the aqueous cleavage of the Si-O bond of Si(OH)3-OH by water, 4 further explicit waters, in pure water, associative path | PBE0-D3(BJ)/SMD//B3LYP-D4 (remark: this method missed its lab check; in ωB97M-V/SMD it lies below a neighboring minimum, so is no barrier from that side) | relative Gibbs energy of TS1 (Si-O bond forming and H transfer, 25 °C, separated reactants taken as zero): 74.7 kJ mol⁻¹ | ΔG(TS2, 2 H transfers) vs. separated reactants at 25 °C: 80.3 kJ mol⁻¹